crystal & space group & case & theory & result & lab value \\
\hline
trigonal MoS$_{2}$Se$_{2}$W & P3m1, trigonal & +0.75% biaxial strain in the (0001) plane & vdW-DF-C09 & hole effective mass m$_{h}$* harmonically averaged over directions 0.731 m0 & - \\
monoclinic Al$_{2}$Ga$_{2}$GeO$_{8}$ & Cm, monoclinic & - & HSE06@PBE & calculated minimum vertical band gap 4.878 eV & - \\
Hf3Zr4C2N5 & I4mm & +1.6% biaxial strain in the (001) plane, other dimensions held & GGA-PBEsol & mean nearest-neighbour distance 2.264 Å; minimum first-shell distance around C 2.216 Å; maximum distance from C to its first-shell neighbors 2.349 Å & - \\
SnPb4Si & P3m1 & at 4.5 GPa & GGA-PBE & calculated E$_{gap}$ 0.00 eV & - \\
hexagonal CW & - & - & PBE+SOC & electronic DOS in a window of about ±0.2 eV centered on the Fermi energy 0.151 states/eV per atom; mean magnitude of the group velocity on the Fermi surface 4.702 10⁵ m/s & - \\
cubic Pb$_{2}$HfTiO$_{6}$ (lead hafnium titanium oxide) & Fm$\bar{3}$m, cubic & -1.2% uniaxial strain along [110] & LDA+U & calculated minimum vertical band gap 2.448 eV & - \\
orthorhombic Hf$_{3}$SnO$_{8}$ (hafnium tin oxide) & Pmm2, orthorhombic & +2% uniaxial strain along [100], other dimensions held & GGA-PBE & electron effective mass m* 0.44 m0 & - \\
melilite CoO$_{7}$Si$_{2}$Sr$_{2}$ & - & - & PBE+U & average volume per atom 14.3 A^3/atom & - \\
tetragonal LaPd$_{2}$Ge$_{2}$ (lanthanum palladium germanide) & I4/mmm, tetragonal & - & TPSS & electronic DOS in a window of about ±0.2 eV centered on the Fermi energy 0.558 states/eV per atom & - \\
Co & Fm-3m & - & LDA & net magnetic moment μ 1.57 μB per atom & saturation moment per atom = 1.7 μB (close-packed cubic) \\
rhombohedral Fe-Pt compound Fe$_{2}$Pt & R32, rhombohedral & on the lattice of Ru2Pt & GGA-PBEsol & mean nearest-neighbour distance 2.672 Å; average distance from the Fe site to its 12 nearest neighbors 2.696 Å & - \\
tetragonal Ge$_{2}$N$_{4}$Si & I$\bar{4}$2d, tetragonal & - & GGA-PBEsol & calculated E$_{gap}$ 2.58 eV & - \\